| Formula | Space group | Case | Functional | Remark | Result |
|---|---|---|---|---|---|
| elementary step Al(N(CH3)2)Cl* → Cl* + Al(N(CH3)2)* on the Al/Ni termination of NiAl(110) | - | - | optB88-vdW//rev-vdW-DF2 | the same calculation in rev-vdW-DF2 missed its lab check | activation barrier from the adsorbed reactant 1.04 eV |
| zinc-blende GaAs | F-43m | N on As's site next to a vacancy of Ga, charge -3, atom: N with 3 Ga at 1.92 Å, part of the defect | r2SCAN ΔSCF | such values missed their lab check; one k-point can split like atoms by about 0.3 eV | core-level N 1s binding-energy shift (relative to N on As's site at charge 0) -1.85 eV; initial-state part of the N 1s shift (relative to N on As's site at charge 0) -2.07 eV; final-state (screening) part of the N 1s shift (relative to N on As's site at charge 0) 0.22 eV |
| a-In-Ga-O (cation ratio In:Ga = 1:1) | - | In atom (neighbours O at 2.12, 2.13, 2.15, 2.22 and 2.26 Å; H at 1.83 Å; nearest metal Ga at 3.06 Å; 1.83 Å from the defect) at interstitial H (charge -1; as H on metal; nearest metals In at 1.8 Å, Ga at 2.3 Å, Ga at 2.9 Å, In at 3.0 Å and Ga at 3.2 Å) | LAK ΔSCF on r2SCAN geometries | not checked against measurements; a learned potential made the glass; usually not the lowest form at this charge; without the cell's charged background, about 0.2 eV higher per unit of positive charge | core-level In 3d binding-energy shift (relative to its element's mean in the defect-free film) -0.80 eV |
| wurtzite-structure GaN with 18.8% cation-site occupancy by silicon and 6.25% charge-compensating metal-site vacancies | - | σ = 0, monodomain, single SQS configuration, Ga36Si9N48 | DFT-HSE06 | not checked against measurements | piezoelectric constant e33 0.79 C/m²; piezoelectric constant e31 -0.41 C/m²; piezoelectric constant e15 -0.29 C/m²; piezoelectric constant e31,f of a clamped film -0.60 C/m² |
| the reaction Ta(N(CH3)2)5(g) + 4 SiH2I2(g) → TaSi2(s) + 2 SiI4(g) + 5 HCN(g) + 13/2 H2(g) + 5 CH4(g) | - | - | r2SCAN+rVV10//rev-vdW-DF2 | this method missed its lab check, putting depositions too far uphill | electronic reaction energy 6.59 eV; reaction free energy with each gas at 1 bar (200 °C) -3.47 eV; reaction free energy with each gas at 1 bar (300 °C) -5.27 eV; reaction free energy with each gas at 1 bar (400 °C) -7.07 eV |
| F-modified Si(100) (10.2 F atoms/nm² added to the clean p(2×2) buckled-dimer surface) | - | recoil ejection of SiF2 from the surface, single trajectory, recoil energy 5.413 eV, whole SiF2 group kicked along the outward surface normal, 2 Si–Si bonds to the surface, group's Si atom 1.49 Å below the topmost atom, 1.18 nm² cell, 0 K | r2SCAN molecular dynamics | - | rise of the SiF2 (at 14.33 fs) 0.55 Å; rise of the SiF2 (at 28.68 fs) 1.02 Å; rise of the SiF2 (at 48.59 fs) 1.52 Å; rise of the SiF2 (at 87.82 fs) 2.01 Å; rise of the SiF2 (at 149.93 fs) 2.52 Å; rise of the SiF2 (at 198.97 fs) 3.02 Å |
| gas-phase dissociative electron attachment e⁻ + ScCl2(OMe) → ScCl(OMe) + Cl⁻ | - | - | PBE0-D3(BJ)//ωB97X-D3(BJ) | not checked against measurements | thermochemical threshold energy at 0 K 1.67 eV |
| a shorted capacitor of polar (Pca21) Hf0.5Zr0.5O2 (001) between Mo(110) electrodes | - | 8 cation planes thick, ordered alloy, bcc Mo strained to fit the film, abrupt single-domain model, polarization counted from cubic fluorite, polarized from bottom to top, with one O vacancy between cation planes 1 and 2 from the bottom, on a site that is threefold in the bulk, one per 79 Å², neutral cell | PBEsol on r2SCAN+rVV10 geometries | not checked against measurements | vacancy formation energy (relative to O2 at 0 K, uncorrected) 5.48 eV |
| Ni_Rh substitutional defect 0.8 Å beneath the Si-terminated MnP-type RhSi(011) surface | - | lattice constants ordered b < a < c | rev-vdW-DF2 | - | height of Ni above the clean surface's top atoms -0.82 Å; displacement of Ni from the lattice site 0.05 Å; distance from Ni to the nearest Si 2.35 Å; distance from Ni to the nearest Rh 2.74 Å; Bader charge of Ni -0.24 e; largest displacement of a host atom 0.09 Å |
| single antimony atom on free-standing graphene with a triple vacancy | - | - | HSE06+rVV10 on r2SCAN+rVV10 geometries | not checked against measurements; leaving the opening costs more | barrier to pass through the sheet from where it lands 1.61 eV |
| baddeleyite-type hafnium oxide | - | tungsten-carbon pair (W_Hf–C_O), net charge -1, oxygen site of coordination number 4, defect symmetry C1 | HSE06 at r2SCAN's lattice | - | bond length C-W (at the defect) 1.847 Å |
| Ta(NH2)I2 on N-terminated ε-TaN(10-11) | - | - | rev-vdW-DF2 | this method missed its lab check; some starts fell apart, so it may be short-lived | formation energy (against Ta(s), HI(g), NH3(g) and H2(g)) -5.37 eV |